Calculated properties

BEEF-vdW gives Ag1 Cu7 (#225) a near-Fermi-level density of states (DOS, window half-width ≈ 0.2 eV) of 0.321 states/eV per atom, a modulus of rigidity (Hill average) of 45.89 GPa, a VRH-averaged elastic modulus E of 121.1 GPa, an elastic stiffness coefficient c11 of 144.2 GPa, an elastic stiffness coefficient c12 of 95.39 GPa and an elastic stiffness coefficient c44 of 69.93 GPa. TPSS gives Al4 As3 N1 (#38) a near-Fermi-level density of states (DOS, window half-width ≈ 0.2 eV) of 0.107 states/eV per atom. r²SCAN gives Fe2 In1 Zr1 (#123) (remark: doubtful: it relaxed to a cell whose proportions differ from the given one's by over 8%) a near-Fermi-level density of states (DOS, window half-width ≈ 0.2 eV) of 0.839 states/eV per atom, a mean carrier speed at the Fermi energy of 2.937 10⁵ m/s, a spin polarization near EF of -29.60 %, a modulus of rigidity (Hill average) of 37.14 GPa, a VRH-averaged elastic modulus E of 99.26 GPa and an elastic stiffness coefficient c11 of 133.8 GPa. r²SCAN predicts that N4 Ta2 V1 W1 (#156) (-3.6% biaxial strain in (0001), no Poisson relaxation) has a near-Fermi-level density of states (DOS, window half-width ≈ 0.2 eV) of 0.215 states/eV per atom, a total energy per atom referenced to zero strain of 76.87 meV/atom and a direction-averaged in-plane stress σip (positive for tension) of -36.44 GPa. optB88-vdW predicts that Bi1 Cu2 In2 Sb1 (#115) (remark: doubtful: the k-mesh, or the interpolation on it, may be too coarse) has a near-Fermi-level density of states (DOS, window half-width ≈ 0.2 eV) of 0.527 states/eV per atom. PBEsol+SOC predicts that Al1 Cr1 Ni6 (#123) has a near-Fermi-level density of states (DOS, window half-width ≈ 0.2 eV) of 0.880 states/eV per atom, a highest spin moment of any atom of 1.315 μ_B and a maximum absolute local orbital moment of 0.011 μ_B. HSE gives Al2 Nb5 Ti1 (#115) a near-Fermi-level density of states (DOS, window half-width ≈ 0.2 eV) of 1.065 states/eV per atom. SCAN+rVV10 predicts that Na1 S2 Ti1 (#164) (at 15 GPa) has a near-Fermi-level density of states (DOS, window half-width ≈ 0.2 eV) of 0.448 states/eV per atom and a mean carrier speed at the Fermi energy of 4.111 10⁵ m/s. WC predicts that Ga1 Nb6 Ti1 (#38) has a near-Fermi-level density of states (DOS, window half-width ≈ 0.2 eV) of 1.102 states/eV per atom. rev-vdW-DF2 gives Re1 S4 Se2 Ta2 (#156) a near-Fermi-level density of states (DOS, window half-width ≈ 0.2 eV) of 0.737 states/eV per atom, a spin polarization near EF of 12.09 % and a highest spin moment of any atom of 0.430 μ_B. r²SCAN predicts that Fe1 Ir4 Ni4 (#139) has a near-Fermi-level density of states (DOS, window half-width ≈ 0.2 eV) of 0.970 states/eV per atom, a spin polarization near EF of -0.27 % and a highest spin moment of any atom of 2.905 μ_B. r2SCAN+rVV10 predicts that alpha-Bi (remark: doubtful: the k-mesh, or the interpolation on it, may be too coarse) has a near-Fermi-level density of states (DOS, window half-width ≈ 0.2 eV) of 0.074 states/eV per atom. r2SCAN+rVV10+SOC gives alpha-MoB (+3% strain along the [001] axis, no transverse cell relaxation) a near-Fermi-level density of states (DOS, window half-width ≈ 0.2 eV) of 0.335 states/eV per atom. GGA-PBEsol gives Ra2LaOsO6 (Fm-3m) (+3% biaxial strain in the (001) plane, other dimensions held) a near-Fermi-level density of states (DOS, window half-width ≈ 0.2 eV) of 0.207 states/eV per atom, a spin polarization near EF of 53.98 %, a highest spin moment of any atom of 1.943 μ_B, a total energy per atom referenced to zero strain of 26.17 meV/atom and a direction-averaged in-plane stress σip (positive for tension) of 8.430 GPa. MS1 predicts that Ge3 Pb6 Sn1 (#119) has a near-Fermi-level density of states (DOS, window half-width ≈ 0.2 eV) of 0.203 states/eV per atom. rMS-RPBEl gives Pt3 V2 Zn1 (#123) (+1.6% biaxial strain in (110), no Poisson relaxation) a near-Fermi-level density of states (DOS, window half-width ≈ 0.2 eV) of 0.586 states/eV per atom. LAK gives Sc2 Se1 Si1 (#166) a near-Fermi-level density of states (DOS, window half-width ≈ 0.2 eV) of 0.164 states/eV per atom and a mean carrier speed at the Fermi energy of 5.596 10⁵ m/s. DFT-LDA predicts that Hf1 S2 Se4 Ta2 (#156) (at 4 GPa) has a near-Fermi-level density of states (DOS, window half-width ≈ 0.2 eV) of 0.590 states/eV per atom. GGA-PBEsol gives Cd1 Mn3 Se2 Te2 (#160) (at 0.5 GPa) (remark: not the ground state) a near-Fermi-level density of states (DOS, window half-width ≈ 0.2 eV) of 0.391 states/eV per atom, a spin polarization near EF of -59.54 % and a highest spin moment of any atom of 4.338 μ_B. M11-L gives HfIr7 (Fm-3m) a near-Fermi-level density of states (DOS, window half-width ≈ 0.2 eV) of 0.576 states/eV per atom. AM05 predicts that epsilon-TaN (#189) has a near-Fermi-level density of states (DOS, window half-width ≈ 0.2 eV) of 0.097 states/eV per atom. GGA-PBEsol predicts that Al1 O1 Sc3 (#221) has a near-Fermi-level density of states (DOS, window half-width ≈ 0.2 eV) of 0.636 states/eV per atom, a modulus of rigidity (Hill average) of 71.09 GPa, a VRH-averaged elastic modulus E of 175.6 GPa, an elastic stiffness coefficient c11 of 202.4 GPa, an elastic stiffness coefficient c12 of 64.54 GPa and an elastic stiffness coefficient c44 of 72.56 GPa. vdW-DF predicts that Pt1 Y3 Zn2 (#164) has a near-Fermi-level density of states (DOS, window half-width ≈ 0.2 eV) of 0.599 states/eV per atom. r²SCAN predicts that Sc5Cu4Al (P4/mmm) (+4.5% uniaxial strain along [100]) has a near-Fermi-level density of states (DOS, window half-width ≈ 0.2 eV) of 0.657 states/eV per atom, a total energy per atom referenced to zero strain of 8.163 meV/atom and a uniaxial tensile stress (negative in compression) of 3.154 GPa. vdW-DF2 predicts that Ni1 P3 Rh4 Sr2 (#115) has a near-Fermi-level density of states (DOS, window half-width ≈ 0.2 eV) of 0.751 states/eV per atom, a spin polarization near EF of 0.20 % and a highest spin moment of any atom of 0.123 μ_B. r²SCAN gives Ag1 Ga2 In1 Sc4 (#166) a near-Fermi-level density of states (DOS, window half-width ≈ 0.2 eV) of 0.709 states/eV per atom. MS-B86bl gives C1 Ge3 Nb2 Si2 (#35) (lattice fixed to that of Pb₂Si₂CGe₃) a near-Fermi-level density of states (DOS, window half-width ≈ 0.2 eV) of 0.805 states/eV per atom. HSE gives Ba1 Cu2 Pb2 Y1 (#164) a near-Fermi-level density of states (DOS, window half-width ≈ 0.2 eV) of 0.354 states/eV per atom. HSE gives Co1 Gd1 Ge3 (#107) a near-Fermi-level density of states (DOS, window half-width ≈ 0.2 eV) of 0.244 states/eV per atom, a spin polarization near EF of -3.06 % and a highest spin moment of any atom of 7.106 μ_B. HSEsol+SOC predicts that Ta2 Ti2 W3 (#166) has a near-Fermi-level density of states (DOS, window half-width ≈ 0.2 eV) of 0.897 states/eV per atom. GGA-PBEsol predicts that Co1 Pd3 Pt1 Ru5 (#25) (lattice fixed to that of Fe₅CoPd₃Pt) has a near-Fermi-level density of states (DOS, window half-width ≈ 0.2 eV) of 1.246 states/eV per atom, a spin polarization near EF of -2.11 % and a highest spin moment of any atom of 1.123 μ_B. PBEsol+SOC gives Al2 Fe1 Hf2 Ir2 Mn1 (#115) a near-Fermi-level density of states (DOS, window half-width ≈ 0.2 eV) of 0.658 states/eV per atom, a highest spin moment of any atom of 0.949 μ_B and a maximum absolute local orbital moment of 0.062 μ_B.